DFT results

formula; space group; case; method; remark; surface energy [J/m²]
intermetallic LaSc2Al2; P4/mbm; (100) face, thickness t = 12.8 Å; HSE06; doubtful: it includes the strain energy of another functional's geometry; 1.41
MgCd2S2Se; Imm2; (100) surface, 10.4 Å film; PBEsol+D3; doubtful: it includes the strain energy of another functional's geometry; 0.68
HfOsAs (hafnium osmium arsenide); P-62m; (10-10) face, thickness t = 11.3 Å; PBEsol; doubtful: the cells may differ in a second way, such as a distortion that only some of them made, so their differences needn't come from the stated change; 2.26
YBiSe; P4/nmm; (100) surface, 6.3 Å film; r2SCAN; -; 0.75
intermetallic CsRbTlBi; Imm2; (010) face, thickness t = 12.5 Å; PBEsol; -; 0.19
ZnBi2O4 (zinc bismuth oxide); C2/m; (010) face, thickness t = 8.5 Å; PBEsol+D3(BJ); doubtful: it includes the strain energy of another functional's geometry; 1.17
TaAlB (tantalum aluminum boride); Cmcm; (100) face, thickness t = 6.6 Å; HISS; doubtful: it includes the strain energy of another functional's geometry; 3.23
Ba2AgCu; R3m; (11-20) surface, 6.9 Å film; r2SCAN; -; 0.52
Cd2HgSeTe2; Cmc21; (010) surface, 7.8 Å film; HSE06; -; 0.17
LiTiTe2 (lithium titanium telluride); P-3m1; (11-20) face, thickness t = 9.7 Å; LDA; doubtful: it includes the strain energy of another functional's geometry; 0.59
MgTi2C (magnesium titanium carbide); R-3m; (11-20) face, thickness t = 7.7 Å; PET-MAD-S 1.6 (machine-learned potential); -; 2.31
intermetallic FeZn2; I4_1/amd; (001) face, thickness t = 5.4 Å; HSE06; doubtful: it includes the strain energy of another functional's geometry; 1.45
intermetallic Pt5Ag; P4/mmm; (110) face, thickness t = 9.8 Å; LDA; doubtful: it includes the strain energy of another functional's geometry; 2.28
intermetallic Cu5Al; P-62m; (10-10) face, thickness t = 15.3 Å; vdW-DF3-opt2; doubtful: it includes the strain energy of another functional's geometry; 1.91
YSc4N5 (yttrium scandium nitride); C2/m; (100) face, thickness t = 18.6 Å; MACE-MPA-0 (machine-learned potential); -; 2.55
CoAs2O6; P-31m; (11-20) surface, 7.2 Å film; PBEsol; not the ground state; 1.18